Simulation summary

Q: What does r2SCAN+rVV10 give for InCu3Sb2 (Cmcm)?
A: The V/N is 19 Å3/atom.

Q: What does r2SCAN give for YCo(CN)6 (P63/mmc)?
A: The net magnetic moment μ is 0.0 μB/atom.

Q: What does PBE0 give for Zr3CoBa2F20 (P1) (remark: the magnetic order is undecided)?
A: The net magnetic moment μ is 0.2 μB/atom.

Task: estimate the r2SCAN+rVV10 result for the (010) face of ZrBiO4 (P-1).
Answer: surface energy 1.0 J m-2

Task: estimate the RPBE result for the (112) face of Sn6Ru4Ba (I-42m).
Answer: DFT (RPBE) adsorption energy for H* -0.74 eV

Task: estimate the r2SCAN+rVV10 result for La2GaSb4 (P-4m2).
Answer: theoretical VBM–CBM gap 0.0 eV

Task: estimate the r2SCAN result for the (001) face of WTaB (Fmmm).
Answer: work function Φ 5.1 eV

Q: What does r2SCAN+U+rVV10 give for UNiO4 (Imma)?
A: The E_f is -2.6 eV/atom.